| formula | space group | system | functional | remark | E_f [eV atom⁻¹] | measured |
|---|---|---|---|---|---|---|
| Mn2CuAuSb2 | Cm | - | MACE-MPA-0 (machine-learned potential) | - | 0.03 | - |
| AlInO3 | P63/mmc | - | DFT (PBE) | - | -2.23 | - |
| PbGeSi4N8 | Pm | - | PET-MAD-S 1.6 (machine-learned potential) | - | -0.61 | - |
| NiFe | Pm-3m | - | DFT (PBEsol) | - | 0.11 | - |
| BiSbSeTe2 | - | 2D slab | optB88-vdW | - | -0.18 | - |
| NbTaCN | P3m1 | - | PET-OMAD-S (machine-learned potential) | - | -0.44 | - |
| HgCd2STe2 | P3m1 | - | RPBE | - | -0.33 | - |
| AlLu3N | Pm-3m | - | MS2 | doubtful: it includes the strain energy of another functional's geometry | -1.03 | - |
| Nb2O5 | Pbam | - | DFT-LDA | doubtful: it includes the strain energy of another functional's geometry | -2.94 | Nb2O5 (phase not stated): formation enthalpy = -1900 kJ/mol (298 K) |
| ordered Mg0.125Hg0.875O | P3m1 | - | DFT (PBEsol) | - | -0.50 | - |
| NbBi2Te3 | P-3m1 | - | DFT-LDA | doubtful: it includes the strain energy of another functional's geometry | 0.19 | - |
| rock-salt CdS | - | initial structure: rock salt | r2SCAN+rVV10 | doubtful: it includes the strain energy of another functional's geometry | -0.77 | CdS (α (hexagonal), P63mc): formation enthalpy = -162 kJ/mol, or -0.84 eV/atom (298 K) |
| AlCu2ScO4 | P-3m1 | - | DFT (PBE) | - | -2.16 | - |
| In4Te2SeS | P3m1 | - | PET-MAD-S 1.6+D3(BJ) (machine-learned potential) | - | -0.56 | - |
| SnP3 | R-3m | - | LAK | doubtful: it includes the strain energy of another functional's geometry | 0.04 | - |
| WN | P63/mmc | - | revPBE | doubtful: it includes the strain energy of another functional's geometry | -0.03 | WN (δ, WC-type, P-6m2): formation enthalpy = -24.5 kJ/mol (298 K) |
| Sn6C5Ge | R3 | - | r2SCAN+rVV10 | doubtful: it includes the strain energy of another functional's geometry | 0.70 | - |
| TaNb5C6 | Pmm2 | - | DFT (PBEsol) | - | -0.22 | - |
| NaCl-type SnSb | - | - | DFT (PBE) | - | 0.01 | - |
| Eu2HfZrO6 | Fm-3m | - | PBE+U | - | -3.70 | - |
| Ag5In3Se4 | Cm | - | MACE-MPA-0 (machine-learned potential) | - | -0.12 | - |
| NiPd2PtSi4 | Pm | - | DFT (PBEsol) | - | -0.64 | - |
| CdPbF4 | P4/mmm | - | PET-MAD-S 1.6 (machine-learned potential) | - | -2.53 | - |
| ordered Sn0.5Si0.5O2 | P-3m1 | - | DFT (PBE) | doubtful | -1.84 | - |
| SnSi11 | Cm | - | DFT (PBEsol) | - | 0.06 | - |
| TaTiGe4 | F222 | - | DFT (PBEsol) | - | -0.42 | - |
| Li8SiO6 | P63cm | - | DFT (PBE) | doubtful: it includes the strain energy of another functional's geometry | -2.13 | - |
| WZrTi2Si4 | Pm | - | DFT (PBEsol) | doubtful: it includes the strain energy of another functional's geometry | -0.65 | - |
| Mn2OTe | P-6m2 | - | DFT (PBEsol) | doubtful: it includes the strain energy of another functional's geometry | -0.23 | - |
| Hf2LuNaO6 | Pmm2 | - | RPBE | doubtful: it includes the strain energy of another functional's geometry | -2.88 | - |
| Sn2HfSiO8 | C2/m | - | DFT (PBEsol) | doubtful: it includes the strain energy of another functional's geometry | -2.36 | - |
| ordered Sc0.5In0.5N | Pmm2 | - | DFT (PBEsol) | - | -0.93 | - |